rhombohedral K2Sn2O3 / r²SCAN / calculated least direct gap: 1.35 eV
hexagonal lithium phosphide / r²SCAN / density: 1.47 g/cm³ / energy above competing phases: -114 meV/atom / cohesive energy: 2.83 eV/atom [experiment: density 1.44 g/cm³ (hexagonal, calculated from X-ray cell)]
TiCu4Ag (space group F-43m) / PBEsol / logarithmic mean energy of the phonons that couple: 17.2 meV / London penetration depth without defects: 71 nm / coherence length without defects: 54 nm / spread of the superconducting gap over the Fermi surface: 46 % / product of λ and the phonons' mean square energy: 232 meV²
Lu3H2O3I (space group R3m, #160) / HSE06 / calculated least direct gap: 2.01 eV
Ca2Ge2Bi (space group P4/mbm, #127) / PBEsol / magnetic moment: 0.00 μB/atom
NaCdAs (space group P4/nmm, #129) / HSE06 / calculated band gap: 0.47 eV
Ga2AsSeBr (space group Pmn21, #31) / r²SCAN / electron effective mass: 0.20 m_e
TiAlB4 (space group P6/mmm, #191) / r²SCAN / volume: 8.5 Å³/atom